monoclinic KNa2TaNb2O9 (space group Pm); DFT-PBEsol; alloy formation enthalpy from the Amm2 parent compounds K3TaNb2O9 and Na3TaNb2O9: 0.585 meV/atom